Computed values

Ni₃Ge (space group No. 194), uniaxial strain ∥ [1-100]: -2.4% | PET-OMat-S (machine-learned potential) | energy relative to the unstrained cell: 4.640 meV/atom | uniaxial stress, positive in tension: -5.500 GPa
Rb4Li2BiSb (space group Amm2), +3% uniaxial strain along [001] | r²SCAN | energy relative to the unstrained cell: 1.856 meV/atom | uniaxial stress, positive in tension: 0.489 GPa
Tl₃VO₄ (space group No. 44), +1.5% [100] uniaxial strain, lateral dimensions fixed | GGA-PBEsol | energy relative to the unstrained cell: 0.811 meV/atom | uniaxial stress, positive in tension: 0.887 GPa
CaO, +1.6% (111) biaxial strain, out-of-plane dimension fixed | SevenNet-l3i5 (machine-learned potential) | energy relative to the unstrained cell: 5.539 meV/atom | mean in-plane stress, positive in tension: 3.787 GPa
Zn₂CdHgS₃Se (space group No. 38), +2.25% (100) biaxial strain, out-of-plane dimension fixed | r²SCAN | energy relative to the unstrained cell: 10.68 meV/atom | mean in-plane stress, positive in tension: 3.116 GPa
half-Heusler MgPtSb (space group No. 216), (110) in-plane biaxial strain of -0.5% | PET-OMat-S (machine-learned potential) | energy relative to the unstrained cell: 0.336 meV/atom | mean in-plane stress, positive in tension: -0.531 GPa
KRb₃Pt₂H₄ (space group No. 115), uniaxial strain ∥ [100]: -0.8% | GGA-PBEsol | energy relative to the unstrained cell: 0.146 meV/atom | uniaxial stress, positive in tension: -0.231 GPa
Ga₃AlP₂Sb₂ (space group No. 35), +4.5% [001] uniaxial strain, lateral dimensions fixed | BLYP | energy relative to the unstrained cell: 13.55 meV/atom | uniaxial stress, positive in tension: 3.477 GPa
InGaAl₃N₅ (space group No. 160), (0001) in-plane biaxial strain of +1.5% | GGA-PBEsol | energy relative to the unstrained cell: 6.260 meV/atom | mean in-plane stress, positive in tension: 5.778 GPa
Fe2PtPd (space group P4/mmm), +1.6% biaxial strain in the (001) plane | SevenNet-l3i5 (machine-learned potential) | energy relative to the unstrained cell: 3.996 meV/atom | mean in-plane stress, positive in tension: 2.686 GPa
ZrTe (space group P4/nmm), +2.4% biaxial strain in the (001) plane | HSE06+D3(BJ) | energy relative to the unstrained cell: 17.83 meV/atom | mean in-plane stress, positive in tension: 4.817 GPa
CuBS2 (space group I-42d), +0.5% uniaxial strain along [110] | vdW-DF | energy relative to the unstrained cell: 0.157 meV/atom | uniaxial stress, positive in tension: 0.647 GPa